Simulation summary

At the r²SCAN level, a gallium dangling bond back-bonded to three N atoms with an Br atom added, near the interface of SiO₂ on the polar faces of GaN (0.7 Å into the GaN from interface 1, the Ga face, (0001), of GaN against SiO2) (remark: one site in one model; the site was built around H, so may be tight; a lower structure may be missing; the passivant also bonds to other atoms; a nearby site is lower; a lower state of another sort isn't counted; not checked against measurements) shows a binding energy (positive if bound) relative to a free Br atom (charge +1 before and after) of 0.87 eV.

According to HSE06, a Si dangling bond (backed by three Si, a centre of the Pb family) with added Br near the interface of SiO₂/Si(001) (model 3) (0.9 Å into the Si from interface 1) (remark: one site in one model; the site was built around H, so may be tight; a lower structure may be missing; not checked against measurements) has a binding energy (positive if bound) relative to a free Br atom (charge 0 before and after) of 3.13 eV, a binding energy (positive if bound) relative to a free Br atom (Fermi level at the VBM of Si) of 3.13 eV, a binding energy (positive if bound) relative to a free Br atom (Fermi level at mid-gap of Si) of 3.13 eV and a binding energy (positive if bound) relative to a free Br atom (Fermi level at the CBM of Si) of 2.85 eV.

According to HSE06, an As dangling bond (backed by one Al, one Ga and one In) with added Br near the interface of Al₂O₃ on As-terminated In₀.₅Ga₀.₅As(001) (0.8 Å into the In0.5Ga0.5As from interface 2, the lower As-terminated (001) face of In0.5Ga0.5As against Al2O3) (remark: one site in one model; the site was built around H, so may be tight; a lower structure may be missing; the passivant doesn't stay bonded at the defect; the defect moves or rebonds away from this site; not checked against measurements) has a binding energy (positive if bound) relative to a free Br atom (charge -1 before and after) of 2.61 eV and a binding energy (positive if bound) relative to a free Br atom (Fermi level at the CBM of In0.5Ga0.5As) of 2.61 eV.